Calculated properties

Task: estimate the r2SCAN result for Os2B3 in Cmcm.
Answer: net magnetization 0.00 μB per atom

Task: estimate the r2SCAN result for Mg1 Pd2 Y2 in P4/mbm, No. 127.
Answer: mean atomic volume 22.2 Å3/atom

Task: estimate the r2SCAN result for Na1 Nb1 Te2 in R3m, No. 160.
Answer: mean atomic volume 25.5 Å3/atom

Q: What does HSE06 give for Cl4 Cs2 Ge1 in Cmcm, No. 63?
A: The calculated energy gap is 2.79 eV.

Q: What does r2SCAN, for the best-conducting or the mean polarisation give for C1 Sn1 Ti3 in Pm-3m, No. 221?
A: The lowest plasmon resonance energy (max-conductivity or avg. polarization) is 9.16 eV.

Q: What does r2SCAN+rVV10 give for Be2 Mg1 P2 in P-3m1, No. 164?
A: The density ρ is 2.44 g/cc, the decomposition energy (negative if stable) is -89 meV per atom and the cohesive energy of the solid is 3.92 eV atom⁻¹.

Task: estimate the r2SCAN result for As1 Cu1 P1 in P2_1/c, No. 14.
Answer: density ρ 5.27 g/cc and cohesive energy of the solid 3.46 eV atom⁻¹

Task: estimate the r2SCAN result for LaSbO2Se in I4mm (remark: without LO-TO splitting).
Answer: ω_max(Γ) 426 cm⁻¹

Q: What does r2SCAN give for double perovskite La2MgZrO6?
A: The mean atomic volume is 13.3 Å3/atom.

Task: estimate the r2SCAN result for Ac2 O4 Zn1 in I4/mmm, No. 139.
Answer: density ρ 9.30 g/cc, decomposition energy (negative if stable) 22 meV per atom and cohesive energy of the solid 5.86 eV atom⁻¹

Task: estimate the HSE06 result for Cl6 Cs3 La1 in Fm-3m, No. 225.
Answer: calculated smallest direct gap 6.08 eV

Q: What does r2SCAN, of the electrons alone, at long wavelengths give for Al1 La3 S6 in Pnn2, No. 34?
A: The index of refraction (n) is 2.579 and the birefringence is 0.026.